Task: estimate the r2SCAN ΔSCF on r2SCAN+rVV10 geometries result for a Cl atom (bonded to Hf; one of 4 alike) of intact adsorbed HfCl4 on α-quartz SiO2(0001) with 9.7 geminal silanols per nm² (coverage 0.70 per nm²) (remark: its lab check passed, but had no case like this).
Answer: EB(Cl 2p3/2) (adsorbate-free surface E_vac = 0, calibrated to one experimental line) 204.19 eV

Q: What does PBE0-D3(BJ)//ωB97X-D3(BJ) give for the gas-phase dissociation CoCp(CNMe) → CoCp + CNMe (CNMe: methyl isocyanide) (remark: not checked against measurements)?
A: The bond dissociation energy at 0 K is 2.12 eV.

Q: What does PBEsol on r2SCAN+rVV10 geometries give for a Pbcn Hf0.5Zr0.5O2 (001) slab in vacuum (4 cation layers) (Miller indices referred to a 5.0 × 5.7 × 5.2 Å cell, alternating Hf and Zr planes, clean surface) (remark: not checked against measurements)?
A: The surface energy γ (mean of both faces) is 1.6 J m⁻², the total energy relative to the bulk m-phase (P21/c) is 842.0 meV per cation, the polymorph energy of the bulk from which the slab was cut, measured from the monoclinic (P21/c) bulk is 146.6 meV per cation and the magnitude of the vacuum potential step across the slab is 0.00 eV.

Task: estimate the ωB97M(2)//PBE0-D3(BJ) result for the gas-phase reaction [AlCl2(OMe)]2 → 2 AlCl2(OMe) (remark: not checked against measurements).
Answer: heat of dissociation at 298 K 287.3 kJ/mol

Task: estimate the HSE06 + one-dimensional multiphonon theory result for Al on the In site in bixbyite In2O3 (In site, CN = 6 (O), d_avg = 2.18 Å, M = 1 μB (q = +1), 0 μB (q = 0), metastable at q = +1) (remark: other routes probably dominate; such values missed their lab check badly, and real capture can be far faster).
Answer: direct non-radiative multiphonon capture cross-section for electrons at 300 K, defect initially in charge state +1 2.6e-18 cm², direct non-radiative multiphonon capture cross-section for electrons at 150 K, defect initially in charge state +1 4.7e-19 cm², direct non-radiative multiphonon capture cross-section for electrons at 450 K, defect initially in charge state +1 8.2e-18 cm², Cn (300 K, direct multiphonon capture, defect charge q = +1 before capture) 6.6e-11 cm³/s and thermal activation energy of σn near 300 K, electron capture at q = +1 0.08 eV

Q: What does rev-vdW-DF2 give for Pt(MeCp)Me3 adsorbed on bare Co(0001) (molecular adsorbate, areal density 1.19 nm⁻²) (remark: the same calculation in r2SCAN+rVV10 missed its lab check; at best metastable, as a reacted form is lower in r2SCAN+rVV10)?
A: The adsorption energy, negative when adsorption is favourable is -0.99 eV.

Task: estimate the HSE06 + Boltzmann transport with a constant mean free path result for C49 HfSi2 (Cmcm) (r2SCAN structure, axes c < a < b) (remark: the same calculation in r2SCAN missed its lab check; so anisotropic that a polycrystal's value can lie far from the mean).
Answer: ordinary low-field Hall coefficient RH for B ∥ a at 295 K (negative for electrons) -20.3 ×10⁻¹⁰ m³/C, ordinary Hall effect (OHE) coefficient in a weak b-axis magnetic field at 295 K (negative for electrons) -6.40 ×10⁻¹⁰ m³/C, low-field ordinary Hall coefficient RH at 295 K for B ∥ c -22.0 ×10⁻¹⁰ m³/C and 295 K ordinary Hall coeff. (low field, avg. over directions, − for electrons, + for holes) -16.3 ×10⁻¹⁰ m³/C

Q: What does r2SCAN give for an O atom (bonded to 1 In and 2 Ga; 3.07 Å from the defect) at interstitial H (charge -1; as a hydroxyl; nearest metals In at 2.6 Å, Ga at 2.6 Å, In at 2.8 Å, In at 2.8 Å and In at 3.1 Å) in amorphous indium gallium oxide with an atomic In:Ga ratio of 3:1 (remark: not checked against measurements; a learned potential made the glass; it may ionize in a larger cell; metals trap two of the electrons, and in HSE06 such forms are almost never as stable as charge +1; includes a lasting rearrangement of the glass; without the cell's charged background, about 0.2 eV higher per unit of positive charge; with the core hole its sign may differ)?
A: The initial-state O 1s core-level shift (CLS) from the mean O binding energy in the defect-free film is -0.19 eV and the initial-state chemical shift of the O 1s XPS binding energy from the same atom's defect-free value is -0.01 eV.

Task: estimate the HSE06 ΔSCF on r2SCAN geometries result for a Ga atom (neighbours O at 1.84, 1.91, 2.07 and 2.15 Å; H at 1.68 Å; nearest metal Zn at 2.94 Å; 1.68 Å from the defect) at an O vacancy holding one H (charge -1; as H on metal; the missing O was bonded to 1 In, 1 Ga and 1 Zn; nearest metals Ga at 1.9 Å, Zn at 1.9 Å, In at 2.2 Å, In at 3.5 Å and Ga at 3.5 Å) in amorphous indium gallium zinc oxide with an atomic ratio of In:Ga:Zn = 2:1:2 (remark: not checked against measurements; a learned potential made the glass; it may ionize in a larger cell; metals trap two of the electrons, and in HSE06 such forms are almost never as stable as charge +1; without the cell's charged background, about 0.2 eV higher per unit of positive charge).
Answer: Ga 2p core-level binding energy shift relative to the Ga average in the defect-free film 0.25 eV

Task: estimate the RPBE result for near-interfacial V_O in model 2 of an amorphous SiO2/InGaZnO4 bilayer, both layers amorphous (5.3 Å into the amorphous SiO2 from interface 2, total charge 0, reaction: Si-Si + H2 → Si-H + H-Si) (remark: one path at one site in one model; may include a change elsewhere in the stack; not checked against measurements).
Answer: Ea (forward) 1.57 eV, energy of the transition state relative to the final state 3.19 eV and energy change of the reaction (products minus reactants) -1.62 eV

Task: estimate the r2SCAN+rVV10 result for a slab model of the monoclinic HfO2 (011) surface (P21/c, free-standing, 8 cation layers) (surface excess of 3 O per 37 Å² on each side, as peroxo species) (remark: not checked against measurements; the k-mesh can miss a band edge).
Answer: ionisation potential referenced to the higher of the two faces' vacuum levels 7.29 eV, IP (surface with the lower vacuum level) 6.06 eV, electron affinity (EA) at the higher-vacuum-level face 4.46 eV, E_vac − E_CBM on the side where the vacuum level is lower 3.23 eV and computed Eg (counting any surface states) 2.8 eV

Q: What does rev-vdW-DF2//r2SCAN+rVV10 give for the reaction S(g) → S(surface) on NiAl (110) surface, bare before adsorption, with 1.1 × 10¹⁴ S atoms/cm² adsorbed (0.92 nm² supercell) (remark: r2SCAN+rVV10 missed its lab check)?
A: The mean ΔE_rxn from zero up to this coverage is -4.92 eV.